Computed values

Q: What does r²SCAN give for an O atom (bonded to 2 In and 2 Zn; 2.81 Å from the defect) at interstitial H (charge +1; as a hydroxyl; nearest metals Zn at 2.5 Å, In at 2.6 Å, Zn at 2.7 Å, Ga at 2.9 Å and Zn at 2.9 Å) in amorphous In-Ga-Zn oxide (In:Ga:Zn = 2:1:1) (remark: not checked against measurements; a learned potential made the glass; includes a lasting rearrangement of the glass; without the cell's charged background, about 0.2 eV higher per unit of positive charge; with the core hole its sign may differ)?
A: The initial-state O 1s core-level binding energy shift relative to the O average in the defect-free film is 0.04 eV and the initial-state O 1s core-level binding energy shift relative to the same atom in the defect-free structure is 0.10 eV.

Q: What does rev-vdW-DF2 give for SiH4 adsorbed on Mo(321) precovered with 1.8 acac per nm² (1.67 nm² cell, acac: acetylacetonate) (remark: this method missed its lab check on clean surfaces; an adsorbed state may be short-lived; it may split as it lands; the layer has a lower arrangement that the search missed)?
A: The adsorbate binding energy (negative = attractive) is -1.70 eV.

Task: estimate the HSE result for interstitial H near the Si3N4/Si(111) interface (within amorphous Si3N4, 1.3 Å off interface 2, attached to 1 N in charge state q = +1, to 1 N in charge state q = -1) (remark: one site in one model; its rebonding leaves an atom further out short of a bond; the H stays a proton, with its electrons on the stack's own atoms; not converged with the cell's size; this method missed its lab check).
Answer: effective correlation energy U_eff at charge state 0 0.01 eV

Task: estimate the rev-vdW-DF2 result for the band of the antisymmetric deformation of CH3 bonded to Si (6 modes per cell) at the reacting site after the step O-H* + SiMe3(NMe2) → O-SiMe3* + HNMe2 on a-InGaZnO4 with 6.9 surface OH sites per nm² (A_cell = 1.2 nm²) (remark: not checked against measurements; one small patch, and a learned potential made the glass; the product may have lower forms).
Answer: IR intensity per cell from the dynamic dipole normal to the surface 4.2 km/mol